According to r²SCAN+rVV10, cubic Fr2 I6 Na1 Yb1 (Fm-3m) has a formation energy from the elements of -1.58 eV atom⁻¹.

At the DFT (r2SCAN) level, orthorhombic Fe2 Pd3 Rh1 (Cmmm) shows a density of states at the Fermi level of 0.51 per eV per atom.

According to DFT (r2SCAN), orthorhombic Cu6 Ge2 Pd1 (Immm) has a σ_abs/V for a small spherical nanoparticle in water at λ = 400–700 nm of 20 μm²/μm³ and a σ_abs/V for a small spherical nanoparticle in water at λ = 700–1350 nm of 3.4 μm²/μm³.

At the DFT (r2SCAN) level, tetragonal Mg4 Pd4 Pt5 (I4/m) shows an average Bader charge of Mg of 1.62 e, an average Bader charge of Pd of -0.48 e and an average Bader charge of Pt of -0.91 e.